C15 SmRh2 was studied in r²SCAN (remark: 4f moments left out), where its magnetic moment per atom equals 0.00 Bohr magnetons per atom. Experiment gives it a saturation moment per atom of 0.177 μB (cubic Laves).
Within r²SCAN+rVV10, CdP2H6I2 (space group Cmc2_1, no. 36) is found to have a magnetic moment per atom of 0.00 Bohr magnetons per atom.
Zr2PbC MAX phase was studied in r²SCAN+rVV10, where its magnetic moment per atom equals 0.00 Bohr magnetons per atom.
the calcium scandium silicide CaScSi (space group I4/mmm, no. 139) was studied in r²SCAN, where its magnetic moment per atom equals 0.00 Bohr magnetons per atom.
Within r²SCAN, the lanthanum nickel silicide La3Ni4Si4 (space group I4mm, no. 107) is found to have a magnetic moment per atom of 0.00 Bohr magnetons per atom.
Within r²SCAN, CaAuAl2 (space group Cmcm) is found to have a magnetic moment per atom of 0.00 Bohr magnetons per atom.
Within r²SCAN, Ni2RhPt2 (space group I4mm) is found to have a magnetic moment per atom of 0.70 Bohr magnetons per atom.
Within r²SCAN, intermetallic Hf2CuCd (space group P4mm, no. 99) is found to have a magnetic moment per atom of 0.00 Bohr magnetons per atom.
Within r²SCAN, the neodymium ruthenium osmium silicide Nd4Ru3OsSi4 (space group P-4m2, no. 115) (remark: 4f moments left out) is found to have a magnetic moment per atom of 0.00 Bohr magnetons per atom.
Within r²SCAN+rVV10, tungsten digermanide (WGe2) (space group I4/mmm, no. 139) is found to have a magnetic moment per atom of 0.00 Bohr magnetons per atom.
orthorhombic lead hafnate (space group Pbam, no. 55) was studied in PBEsol, where its magnetic moment per atom equals 0.00 Bohr magnetons per atom.
Within r²SCAN+rVV10, the lanthanum rhodium boride LaRh3B (space group Pm-3m, no. 221) is found to have a magnetic moment per atom of 0.11 Bohr magnetons per atom.
Within r²SCAN, the titanium molybdenum gallium carbide Ti3Mo2Ga2C4 (space group R-3m, no. 166) is found to have a magnetic moment per atom of 0.00 Bohr magnetons per atom.
Within r²SCAN+rVV10, γ''-NbNi3 (space group I4/mmm) is found to have a magnetic moment per atom of 0.00 Bohr magnetons per atom.
Within r²SCAN+rVV10, ZrNBr (space group Pmmn) is found to have a magnetic moment per atom of 0.00 Bohr magnetons per atom.
Within r²SCAN, intermetallic LaPd2Al (space group Pnma, no. 62) is found to have a magnetic moment per atom of 0.00 Bohr magnetons per atom.
Within r²SCAN, BaSrPt (space group F-43m) is found to have a magnetic moment per atom of 0.00 Bohr magnetons per atom.
intermetallic Pd4Pb (space group I4/m, no. 87) was studied in r²SCAN, where its magnetic moment per atom equals 0.00 Bohr magnetons per atom.
LaAgSi (space group I41md) was studied in r²SCAN+rVV10, where its magnetic moment per atom equals 0.00 Bohr magnetons per atom.
Within r²SCAN, intermetallic Ba2Pd2Cd (space group Immm, no. 71) is found to have a magnetic moment per atom of 0.00 Bohr magnetons per atom.
Within r²SCAN, Ruddlesden-Popper Ba2ZrO4 (space group I4/mmm, no. 139) is found to have a magnetic moment per atom of 0.00 Bohr magnetons per atom.
Within r²SCAN, the lithium barium silver phosphide Li3Ba4AgP2 (space group R3m, no. 160) is found to have a magnetic moment per atom of 0.11 Bohr magnetons per atom.
the platinum gallium boride Pt2GaB (space group Amm2, no. 38) was studied in PBE, where its magnetic moment per atom equals 0.00 Bohr magnetons per atom.
Within r²SCAN, TiIrGe (space group Pnma) is found to have a magnetic moment per atom of 0.00 Bohr magnetons per atom.
Within r²SCAN+rVV10, the cesium lithium terbium chloride Cs2LiTbCl6 (space group Fm-3m, no. 225) (remark: 4f moments left out) is found to have a magnetic moment per atom of 0.00 Bohr magnetons per atom.
LaPdCu4 (space group Cmmm) was studied in r²SCAN, where its magnetic moment per atom equals 0.00 Bohr magnetons per atom.
Within r²SCAN+rVV10, the sodium strontium tin oxide Na6SrSnO6 (space group R3, no. 146) is found to have a magnetic moment per atom of 0.00 Bohr magnetons per atom.
Within r²SCAN+rVV10, YbAuBi (space group F-43m) is found to have a magnetic moment per atom of 0.00 Bohr magnetons per atom.
SrCeN2 (space group R-3m) was studied in r²SCAN+rVV10, where its magnetic moment per atom equals 0.00 Bohr magnetons per atom.
Within PBE, the barium palladium silicide BaPdSi3 (space group I4mm, no. 107) is found to have a magnetic moment per atom of 0.00 Bohr magnetons per atom.
Within r²SCAN, IrGa3 (space group P63/mmc) is found to have a magnetic moment per atom of 0.00 Bohr magnetons per atom.
Within r²SCAN, the barium praseodymium niobium oxide Ba2PrNbO6 (space group R-3, no. 148) (remark: 4f moments left out) is found to have a magnetic moment per atom of 0.00 Bohr magnetons per atom.